First-principles data

Within SG4, stannite copper cadmium germanium sulfide(100) surface (t$_{film}$ = 8.2 Å) is found to have a CBM depth below vacuum of 4.94 eV.

Iodine at a substitutional site in tellurium (Pm$\bar{3}$m) (on 1 of 64 sublattice sites) was studied in DFT (r2SCAN), where its ΔE$_{sub}$ equals 0.02 eV.

Co$_4$InO$_8$ (F$\bar{4}$3m) was studied in PET-OMat-S (machine-learned potential), where its lowest optical-branch frequency at the BZ center (negative for an imaginary mode) equals 154.6 cm^-1.

Within DFT (PBEsol), YPt$_2$GaGe (P4/nmm) is found to have a computed VBM–CBM gap of 0.00 eV.